Simulation summary

formula; symmetry; case; experiment; functional; remark; EA [eV]
(100)-oriented ScNbPt2Sn2 surface; #31; 4.4 Å film; -; DFT-PBEsol; -; 4.2
LuNbO4 (lutetium niobate); #12; (110) slab, 11.3 Å film; -; DFT-HSE06; -; 2.2
Pb2SBr2; #63; ultrathin sheet, 1 layer; -; mBEEF; -; 3.4
Cs3Rb2CuSb2; R-3m; (11-20) surface, 12.5 Å film; -; WC; -; 1.8
In4GaP4As; I-4m2; (100) surface, 8.2 Å film; -; PBEsol+D3; -; 3.9
(110)-oriented Ba2SrSeO6 surface; #225; 5.9 Å film; -; DFT-r2SCAN; -; 2.3
(010)-oriented Ag2CdGeSe3Te surface; #8; 12.6 Å film; -; HISS; -; 4.4
Bi2Se2Te; Immm; (100) surface, 10.6 Å film; -; DFT-PBEsol; -; 4.6
(001)-oriented YCuS2 surface; #19; 18.5 Å film; -; DFT (LDA); -; 4.6
(100)-oriented KCaAs surface; #129; 12.7 Å film; -; DFT-PBEsol; -; 2.5
(010)-oriented In2SnTeO8 surface; #65; 7.0 Å film; -; DFT-HSE06; -; 5.7
(100)-oriented Cu2GeS2Te surface; #44; 7.8 Å film; -; DFT-PBEsol; -; 4.8
(110)-oriented ordered GeS0.5Te0.5 surface; #11; 6.6 Å film; -; DFT (LDA); -; 4.1
K2MnCl4Br2; I4/mmm; (101) surface, 17.0 Å film; -; DFT-PBEsol; -; 5.4
(010)-oriented Cs2AgCl7 surface; #139; 3.8 Å film; -; DFT-HSE06; -; 5.6
ScAgP2Se6; -; S_Se center in a sheet, 1 in 18; -; HISS; -; 3.6
(100)-oriented BaSrZr2O6 surface; #121; 5.8 Å film; -; DFT-PBEsol; -; 1.4
RbNiBr3 (rubidium nickel tribromide); #194; (11-20) slab, 14.5 Å film; -; DFT-PBEsol; not the ground state; 4.8
(11-20)-oriented Ba2AuP surface; #160; 11.4 Å film; -; DFT (LDA); -; 2.4
(100)-oriented ZnVO3 surface; #62; 5.1 Å film; -; DFT-PBEsol; -; 4.0
SrTeO4 (strontium tellurate); #60; (001) slab, 7.6 Å film; -; r²SCAN+D3(BJ)-ATM; -; 4.1
Ag2RuBr6; -; ultrathin sheet; -; HSE12s; -; 6.2
(11-20)-oriented BaLaNO surface; #160; 9.4 Å film; -; DFT-r2SCAN; -; 1.0
HfO2 (hafnia); #12; (001) slab, 8.1 Å film; HfO2 (phase not stated): electron affinity = 2.7 eV; DFT-HSE06; -; 3.3